Calculated properties

| Compound | Symmetry | Method | Remark | E$_{form}$ [eV/atom] |
|---|---|---|---|---|
| SnWO5 | Pmn21 | r2SCAN | - | -1.96 |
| Pt$_{3}$TaS$_{6}$Se$_{2}$ | No. 10 | r2SCAN+rVV10 | doubtful: it includes the strain energy of another functional's geometry | -0.61 |